Computed values

Task: estimate the HSE06-D3(BJ)//r²SCAN+rVV10 with a CCSD(T) cluster correction result for the reaction O-H* + O-AlMe2* → (O)2AlMe* + CH4 (later ligand exchange; following O-H* + AlMe3 → O-AlMe2* + CH4; the grafted Al is bonded to one O and one OH of the surface) on α-cristobalite SiO2(101) with 4.9 single silanols per nm² (1.63 nm² cell) (remark: r2SCAN+rVV10 missed its lab check on barriers).
Answer: activation energy 0.75 eV and reverse barrier from the adsorbed products 1.66 eV

Task: estimate the BEEF-vdW on rev-vdW-DF2 geometries result for an ordered monolayer of the thiol C6H6S (R-SH → RS* + H*, R = phenyl, H* on a surface anion) on pristine (10-10) face of AlN (surface density 4.32 molecules per nm², 2 in each cell) (remark: not checked against measurements).
Answer: per-molecule reaction energy ΔE_r (from the uncoated surface and gaseous reactant, ΔE_r < 0 favorable) -2.85 eV

Task: estimate the ωB97X-D3(BJ) result for the gas-phase protolysis Sb(N(CH3)2)3 + CH3OH → Sb(N(CH3)2)2(CH3O) + HN(CH3)2.
Answer: ΔS_rxn at 298 K and 1 bar 11.6 J/(mol K) and ΔZPE of reaction 3.3 kJ mol⁻¹

Q: What does r²SCAN+rVV10 give for SiHCl3 adsorbed on Ge(100)-(2×1), with one OH and one H on each dimer, and every OH on the same side of the row (coverage 0.78 per nm², intact) (remark: at best metastable, as a reacted form is lower in r2SCAN+rVV10)?
A: The surface distortion energy is 0.22 eV, the E(adsorbate in adsorbed geometry) − E(relaxed free adsorbate) is 0.98 eV, the interaction energy of the deformed adsorbate and surface is -1.72 eV, the E_c^nl contribution to E_ads is -0.37 eV, the zero-point vibrational energy difference upon adsorption is 0.02 eV and the maximum harmonic frequency of the adsorbate is 2247 cm^-1.

Task: estimate the PBEsol result for CuAl2 (space group I4/mcm) (C16 structure, in tension along [001], other stresses relaxed) (remark: the structure may change to another form before the highest stress).
Answer: true tensile stress σ at ε = 12.5% 7.74 GPa

Q: What does HSE06 (relaxed in HSE06) give for a water molecule added to amorphous gallium–zinc oxide (Ga:Zn = 2:1), either intact or as two hydroxyl groups (Fermi level at E_C, referenced to water vapour) (remark: a learned potential made the glass; not checked against measurements, and a related check on crystals missed; without dispersion)?
A: The standard deviation over sites beside voids of the formation energy, charge 0, as two hydroxyls is 0.38 eV and the σ(E_f) over sites next to voids, molecular form, q = 0 is 0.12 eV.

Task: estimate the HSE06 result for Sr on Hf's site next to W on Hf's site in monoclinic HfO2 (space group P21/c) (charge +1, spin 1/2, about C1 symmetry, nucleus: Hf with 7 O at 2.02 to 2.24 Å, 3.08 Å from the atom with the most spin) (remark: this charge is never the stable one; the isotropic part lacks core polarization).
Answer: smallest-magnitude principal value of the ¹⁷⁷Hf hyperfine tensor -7.12 MHz, ¹⁷⁷Hf principal hyperfine coupling constant (middle by magnitude) -7.25 MHz and ¹⁷⁷Hf A-tensor eigenvalue of largest magnitude -8.30 MHz

Task: estimate the r²SCAN+rVV10 result for initially bare rutile GeO2(110), after replacing 8.4 O per nm² by S (1.07 nm² supercell) (remark: a rebuilt layer, which a real surface needn't reach; sensitive to the slab's thickness).
Answer: mean Bader charge before the modification, lifted surface Ge bonded to 3 S of the added atoms 2.56 e and mean Bader charge after the modification, lifted surface Ge bonded to 3 S of the added atoms 1.26 e

Task: estimate the r²SCAN on r²SCAN+rVV10 geometries result for a C atom (in C8H13Pt; bonded to H, 2 C and Pt; one of 2 alike) of reacted Pt(MeCp)Me3 (split into C8H13Pt (on Ga and N) and CH3 (on Ga)) on bare GaN(10-10) (coverage 1.01 per nm²) (remark: other products may be lower).
Answer: ground-state partial charge on C from Bader analysis -0.19 e, final-state partial charge on C from Bader analysis, including the charge of the core hole -1.16 e, number of electrons gained by the adsorbate on core-hole formation from Bader analysis, which overestimates the charge transfer 0.33 and highest minus lowest initial-state C 1s core-level shift (CLS) among like atoms 0.29 eV

Q: What does RPBE//rev-vdW-DF2 give for CH3CH(CH3)OH* → CH3C(CH3)OH* + H* on Mo(110) precovered with 3.6 PF3/nm² (supercell area of 1.12 nm²)?
A: The forward barrier E_a,fwd, referenced to the adsorbed reactant is 1.37 eV and the transition-state energy relative to that on the clean surface, both referenced to the gas phase is 0.20 eV.

Task: estimate the r²SCAN on HSE06 geometries result for Mg on the In site paired with the P vacancy (Mg_In–V_P) in indium phosphide (charge +1, spin 1/2, about C3v symmetry, nucleus: P with 4 In at 2.55 to 2.56 Å, 6.29 Å from the atom with the most spin, mean of 3 alike) (remark: this charge is never the stable one; the isotropic part lacks core polarization).
Answer: ³¹P isotropic hyperfine interaction a_iso 13.1 MHz and ³¹P anisotropic hyperfine coupling constant b (A∥ = a + 2b) 3.12 MHz

Task: estimate the harmonic transition-state theory on rev-vdW-DF2 result for the splitting of surface-bound SiCl3I into surface-bound SiCl2I and one chlorine adatom on the silicon/titanium-terminated (131) face of C54 TiSi2 (a-axis shortest, c-axis longest) (remark: this method missed its lab check on barriers; it probably has a faster way to split; further bonds break past the saddle).
Answer: lg(k_rev/s⁻¹) at 300 °C, site-normalised, unit coverages -1.9 and log10 of the reactive uptake coefficient per gas-surface collision at T = 300 °C 0.0

Q: What does r²SCAN give for C on Si's site next to Cl on C's site in 4H-SiC (space group P63mc) (on the hexagonal site of C and the quasi-cubic site of Si, net spin 0 μB at charge +3 and 1 μB at charge +2, in a metastable form at charge +2) (remark: such energies were too low in their lab check)?
A: The vertical emission energy for radiative electron capture at charge state +3 is 1.71 eV, the vertical optical transition energy for electron ionization at q = +2 is 2.43 eV, the vertical emission energy for radiative capture of a hole by the defect in charge state +2 is 0.17 eV and the vertical optical transition energy for hole ionization at q = +3 is 0.89 eV.

Q: What does optB88-vdW on rev-vdW-DF2 geometries give for an ordered monolayer of the thiol C18H38S (R-SH → RS* + ½ H2, R = octadecyl) on bare Al(111) (remark: this kind of calculation missed its lab check)?
A: The surface coverage that minimizes the energy per molecule (out of 3.63, 4.15 and 4.84) is 3.63 molecules/nm².

Task: estimate the DD-PBE0 on HSE06 geometries result for F on the O site paired with La on the Zr site (F_O–La_Zr) in ordered Hf0.5Zr0.5O2 (space group Pc) (polar orthorhombic phase, Hf and Zr in alternate (001) planes, charge -1, spin 1/2, on the O site with 1 Hf and 2 Zr at a mean 2.11 Å, about C1 symmetry, nucleus: Zr with 7 O at 2.07 to 2.22 Å, 3.3 Å from the atom with the most spin) (remark: this charge is never the stable one).
Answer: net spin within the atom's Voronoi cell 0.100 electrons

Task: estimate the PBEsol (partly with r²SCAN force constants) + T-matrix and Boltzmann transport result for an interstitial Al atom (Al_i) in boron nitride (space group F-43m) (+1 charge state, 1 × 10²⁰ defects per cm³, excluding phonon scattering by free carriers) (remark: the same calculation in r2SCAN missed its lab check on dopants that give free carriers; the defect's scattering is probably a little low; from a small supercell, whose images affect the defect strongly).
Answer: mean phonon-defect scattering rate at 3 THz (force-constant perturbation only) 5.9 ns⁻¹, mean phonon-defect scattering rate at 4 THz (force-constant perturbation only) 38 ns⁻¹, mean phonon-defect scattering rate at 6 THz (force-constant perturbation only) 400 ns⁻¹, mean phonon-defect scattering rate at 8 THz (force-constant perturbation only) 230 ns⁻¹, mean phonon-defect scattering rate at 12 THz (force-constant perturbation only) 190 ns⁻¹ and mean phonon-defect scattering rate at 16 THz (force-constant perturbation only) 210 ns⁻¹